Computed values

When CaLaNi₄Si₂ (P-6m2) is calculated with r2SCAN meta-GGA, the reflectance at 450 nm is 43 %, the reflectance at 550 nm is 48 %, the reflectance at 633 nm is 50 % and the reflectance at 650 nm is 52 %.
We ran r2SCAN meta-GGA on Ag₄Sr₃Zn₄ (Immm) and found that its reflectance at 450 nm is 72 %, its reflectance at 550 nm is 71 %, its reflectance at 633 nm is 73 % and its reflectance at 650 nm is 74 %.
We ran r2SCAN meta-GGA on Eu₂O₇Tc₂ pyrochlore and found that its reflectance at 450 nm is 20 %, its reflectance at 550 nm is 20 %, its reflectance at 633 nm is 18 % and its reflectance at 650 nm is 18 %.
When ordered Hf₀.₈Ti₀.₂C (I4/m) is calculated with r2SCAN meta-GGA, the reflectance at 450 nm is 40 %, the reflectance at 550 nm is 43 %, the reflectance at 633 nm is 45 % and the reflectance at 650 nm is 46 %.
We ran r2SCAN meta-GGA on CaPd₂Pt (R-3m) and found that its reflectance at 450 nm is 54 %, its reflectance at 550 nm is 60 %, its reflectance at 633 nm is 63 % and its reflectance at 650 nm is 63 %.
When Ag₈Mg (I4/mmm) is calculated with r2SCAN meta-GGA, the reflectance at 450 nm is 90 %, the reflectance at 550 nm is 95 %, the reflectance at 633 nm is 96 % and the reflectance at 650 nm is 96 %.
When N₂Sr (I4/mmm) is calculated with r2SCAN meta-GGA, the reflectance at 450 nm is 54 %, the reflectance at 550 nm is 42 %, the reflectance at 633 nm is 59 % and the reflectance at 650 nm is 59 %.
When SrCaFeSnO6 (F-43m) is calculated with r2SCAN+U, the reflectance at 450 nm is 13 %, the reflectance at 550 nm is 6 %, the reflectance at 633 nm is 8 % and the reflectance at 650 nm is 11 %.
We ran r2SCAN meta-GGA on AlCu₄Zr₅ (P4/mmm) and found that its reflectance at 450 nm is 48 %, its reflectance at 550 nm is 52 %, its reflectance at 633 nm is 55 % and its reflectance at 650 nm is 55 %.
We ran r2SCAN meta-GGA on ordered Hf₀.₅Ti₁.₅CSb (P3m1) and found that its reflectance at 450 nm is 40 %, its reflectance at 550 nm is 52 %, its reflectance at 633 nm is 58 % and its reflectance at 650 nm is 57 %.
When Ca₂Ga₂Ni₄Y (C2/m) is calculated with r2SCAN meta-GGA, the reflectance at 450 nm is 54 %, the reflectance at 550 nm is 56 %, the reflectance at 633 nm is 58 % and the reflectance at 650 nm is 59 %.
We ran r2SCAN meta-GGA on LaRhZn (C2/m) and found that its reflectance at 450 nm is 50 %, its reflectance at 550 nm is 49 %, its reflectance at 633 nm is 54 % and its reflectance at 650 nm is 55 %.
We ran r2SCAN meta-GGA on Cu₄PdPt (F-43m) and found that its reflectance at 450 nm is 64 %, its reflectance at 550 nm is 61 %, its reflectance at 633 nm is 67 % and its reflectance at 650 nm is 66 %.
We ran r2SCAN meta-GGA on Cu₆Mg₁₂Rh (Im-3) and found that its reflectance at 450 nm is 75 %, its reflectance at 550 nm is 78 %, its reflectance at 633 nm is 79 % and its reflectance at 650 nm is 80 %.
When HgTi (P4/mmm) is calculated with r2SCAN meta-GGA, the reflectance at 450 nm is 44 %, the reflectance at 550 nm is 50 %, the reflectance at 633 nm is 51 % and the reflectance at 650 nm is 51 %.
We ran r2SCAN meta-GGA on AlGePt₅ (P4/mmm) and found that its reflectance at 450 nm is 66 %, its reflectance at 550 nm is 60 %, its reflectance at 633 nm is 63 % and its reflectance at 650 nm is 64 %.